Computed values

Crystal & System & Theory & Remark & Result \\
\hline
gas-phase dissociation Cu(OtBu)⁺ → Cu + OtBu⁺ (rearranged) & - & ωB97M-V//ωB97X-D3(BJ) & not checked against measurements & fragmentation energy at 0 K 0.44 eV \\
bare (100) face of TiN & reaction [C2H3O2]* + MoCl5 → Cl* + [C2H3O2]MoCl4* at a full inhibitor layer of acetic acid (bound by AcOH → C2H3O2* + ½ H2; 5.6 per nm²), lateral cell area 1.78 nm², under 10 Pa of gas & transition-state theory on r2SCAN+rVV10 & not checked against measurements; each molecule is taken to wait as the bound ion; from a constrained structure, not a true saddle; its electronic state is in doubt; with estimated vibrations & log10 of the backward rate constant (s⁻¹) at 400 °C 10.5 \\
amorphous Al2O3 with 7.2 OH/nm² & reaction OH* + MeSH → SMe* + H2O (MeSH = methanethiol), simulation cell cross-section 1.11 nm² & HSE06-D3(BJ)//r2SCAN+rVV10 & not checked against measurements; one patch of a glass that a learned potential made; the product isn't quite the equation's; the slab has a lower form & ΔE_rxn (separated reactants → separated products) 0.00 eV \\
gas-phase dissociative ionization e⁻ + AlH(tBu) → AlH⁺ + tBu + 2 e⁻ & - & B2GP-PLYP-D3(BJ)//ωB97X-D3(BJ) & not checked against measurements & reaction threshold energy from thermochemistry at 0 K 9.54 eV \\